PbB$_4$O$_7$ in Pmn2$_1$ by HSE06 -> calculated energy gap 5.6 eV